PBEsol, harmonic gives Rb2PbF6 (P63mc) a lowest optical phonon at Γ (negative if imaginary) by PBEsol of -44 cm⁻¹, a highest phonon at Γ without the LO shift by PBEsol of 492 cm⁻¹, a lowest phonon among the waves that double the cell (negative if imaginary) by PBEsol of -28 cm⁻¹, a most imaginary phonon (negative, or 0 if there is none) by PBEsol of -44 cm⁻¹ and a top of the phonon spectrum by PBEsol of 498 cm⁻¹.
r2SCAN+rVV10 gives Pb2ZrS4 (I4/mmm) (remark: without LO-TO splitting) a highest zone-center phonon of 378 cm-1.
r2SCAN+rVV10 predicts that monoclinic BiCsO$_2$ (C2/c) has a theoretical band gap of 2.65 eV.
r2SCAN+rVV10 with independent particles and r2SCAN+rVV10's gap predicts that trigonal SnAsI (P3m1) has an electronic permittivity by independent particles of 9.23 and a spread of the onset of absorption between polarisations of 0.85 eV.
r2SCAN+rVV10 with independent particles and HSE06's gap gives GaAl₂AsS₃ (Cm, no. 8) an electronic permittivity by independent particles of 5.78, a spread of the onset of absorption between polarisations of 1.07 eV, a limiting solar efficiency of a film 500 nm thick of 6.7 % and an absorption coefficient at 589 nm of 0.00 per μm.
r2SCAN+rVV10 predicts that cubic SnCe$_3$C (Pm-3m) has a formation energy of -0.60 eV/atom.
r²SCAN gives cubic PtNiMgLi (F-43m) a formation energy of -0.37 eV/atom.
Boltzmann equation in PET-MAD, on a structure that the potential relaxed and DFT didn't predicts that orthorhombic Li$_2$GeS$_3$ (Imm2) (temperature: 300) has a mean lattice thermal conductivity at 300 K by the Boltzmann equation in a learned potential of 11.03 W/(m K), a lattice thermal conductivity in its best direction at 300 K by the Boltzmann equation in a learned potential of 18.17 W/(m K), a lattice thermal conductivity in its worst direction at 300 K by the Boltzmann equation in a learned potential of 7.20 W/(m K), a ratio of the best direction's lattice thermal conductivity to the worst's at 300 K by the Boltzmann equation in a learned potential of 2.52, a mean lattice thermal conductivity with one isotope of each element at 300 K by the Boltzmann equation in a learned potential of 11.35 W/(m K) and a mean width of the phonons, as a share of their frequency, at 300 K by the Boltzmann equation in a learned potential of 1.3 %.
r²SCAN gives monoclinic SbBO$_3$ (P2$_1$/c) a formation energy of -1.94 eV/atom.
GGA-PBEsol gives cubic SnPtPa (F-43m) a magnetic moment of 0.00 μB/atom.
r2SCAN+rVV10 gives trigonal YLiCs$_2$Cl$_6$ (P-3m1) a magnetic moment of 0.00 μB/atom.
r²SCAN predicts that tetragonal BiTlMgH (P4/nmm) has a formation energy of -0.12 eV/atom.
HSE predicts that RbLi3Cl4 (C2/m) has a theoretical band gap of 6.78 eV.
r2SCAN+D4 gives cubic ScTeI (F-43m) a formation energy of -1.42 eV/atom.
r2SCAN+rVV10 predicts that hexagonal ZnNaSb (P6$_3$mc) has a formation energy of -0.40 eV/atom.
isotropic Eliashberg theory in PBEsol gives rhombohedral GaCu$_2$Sr$_2$ (R-3m) a superconducting temperature by isotropic Eliashberg theory of 0.0 K.